Calculated properties

Formula	Case	Method	Remark	Net s spin on the atom (in its PAW sphere) [electrons]	Net p spin on the atom (in its PAW sphere) [electrons]	Net d spin on the atom (in its PAW sphere) [electrons]
reduced-density amorphous InGaZnO4 (ρ = 5.24 g cm⁻³)	Ga atom (neighbours O at 1.84, 1.86, 1.87 and 1.89 Å; nearest metal Ga at 3.07 Å; 6.39 Å from the defect) at an O vacancy holding one H (charge 0; as H on metal; the missing O was bonded to 1 In and 2 Zn; nearest metals Zn at 1.9 Å, In at 2.4 Å, Zn at 2.9 Å, Ga at 3.1 Å and Ga at 3.4 Å)	r²SCAN	a learned potential made the glass; the structure isn't a minimum in HSE06; this form is never the stable one in HSE06	0.002	0.001	0.001